Calculated properties

We ran r2SCAN with hybrid band edges on amorphous P0.8Nb0.2O2.5 on a GaN substrate (remark: a learned potential made the glass) and found that its hole barrier is 0.62 eV. We ran r2SCAN with HSE06 band edges on the crystalline MoTaC2/amorphous Al2O3 interface, with 2 interfacial O atoms per nm² (remark: a learned potential made the glass; doubtful) and found that its hole barrier is 3.213 eV. We ran r2SCAN with hybrid band edges on amorphous Ga0.8Si0.2O1.6 on a GaN substrate (remark: a learned potential made the glass) and found that its hole barrier is 1.419 eV. When amorphous AlNbO4 on a GaN substrate is calculated with r2SCAN with hybrid band edges (remark: a learned potential made the glass), the hole barrier is 1.418 eV. When amorphous Y0.6Ta0.4O1.9 on a GaN substrate is calculated with r2SCAN with hybrid band edges (remark: a learned potential made the glass), the hole barrier is 1.057 eV. When the largely disordered CuHf/amorphous HfO2 interface, with 2 interfacial O atoms per nm² is calculated with r2SCAN with HSE06 band edges (remark: a learned potential made the glass; doubtful), the hole barrier is 4.43 eV. When Ti3Y on amorphous ZrO2 is calculated with r2SCAN with HSE06 band edges (remark: a learned potential made the glass; doubtful), the hole barrier is 4.32 eV. We ran r2SCAN with HSE06 band edges on the SrV/amorphous HfO2 interface (remark: a learned potential made the glass; doubtful) and found that its hole barrier is 4.56 eV. We ran r2SCAN with hybrid band edges on amorphous Si0.8Ti0.2O1.22N0.52 on a 4H-SiC substrate (remark: a learned potential made the glass) and found that its hole barrier is 1.401 eV. We ran r2SCAN with HSE06 band edges on the Bi3Tc/amorphous Al2O3 interface (remark: a learned potential made the glass; doubtful) and found that its hole barrier is 4.095 eV. When the TiSi(001) (Pnma)/Bi2Se3(0001) (R-3m) contact is calculated with r2SCAN+rVV10 with HSE06 band edges (remark: this method failed a lab check: a barrier's change between two metals on one substrate), the hole barrier is 0.66 eV. When largely disordered HfNi on amorphous Al2O3 with 4.5 O/nm² between them is calculated with r2SCAN with HSE06 band edges (remark: a learned potential made the glass; doubtful), the hole barrier is 4.508 eV. We ran r2SCAN with HSE06 band edges on the crystalline WC/amorphous ZrO2 interface, with 2 interfacial O atoms per nm² (remark: a learned potential made the glass; doubtful) and found that its hole barrier is 3.375 eV. When the Ta3Sn/amorphous Al2O3 interface is calculated with r2SCAN with HSE06 band edges (remark: a learned potential made the glass; doubtful), the hole barrier is 4.044 eV. We ran r2SCAN with HSE06 band edges on the Tl3Ta/amorphous HfO2 interface (remark: a learned potential made the glass; doubtful) and found that its hole barrier is 4.011 eV. We ran r2SCAN with HSE06 band edges on BiNb on amorphous HfO2 (remark: a learned potential made the glass; doubtful) and found that its hole barrier is 3.50 eV. We ran r2SCAN with HSE06 band edges on crystalline Ta3NbC4 on amorphous ZrO2 with 2 O/nm² between them (remark: a learned potential made the glass; doubtful) and found that its hole barrier is 3.435 eV. We ran r2SCAN with HSE06 band edges on the crystalline Nb3HfC4/amorphous Al2O3 interface, with 2 interfacial O atoms per nm² (remark: a learned potential made the glass; doubtful) and found that its hole barrier is 3.03 eV. We ran r2SCAN with HSE06 band edges on the Ta3Al/amorphous SiO2 interface (remark: a learned potential made the glass; doubtful) and found that its hole barrier is 5.251 eV. We ran r2SCAN with HSE06 band edges on crystalline Ta3Al on amorphous Al2O3 (remark: a learned potential made the glass; doubtful) and found that its hole barrier is 4.454 eV. We ran r2SCAN with HSE06 band edges on the largely disordered NiSr/amorphous HfO2 interface (remark: a learned potential made the glass; doubtful) and found that its hole barrier is 4.625 eV. We ran r2SCAN+rVV10 with HSE06 band edges on the Ru2B3(10-12) (P63/mmc)/Bi2O3(010) (P21/c) contact (remark: this method failed a lab check: a barrier's change between two metals on one substrate) and found that its hole barrier is 1.99 eV. When crystalline Mo3NbN4 on amorphous HfO2 with 2 O/nm² between them is calculated with r2SCAN with HSE06 band edges (remark: a learned potential made the glass; doubtful), the hole barrier is 3.66 eV. When the CuNi/amorphous ZrO2 interface is calculated with r2SCAN with HSE06 band edges (remark: a learned potential made the glass; doubtful), the hole barrier is 3.621 eV.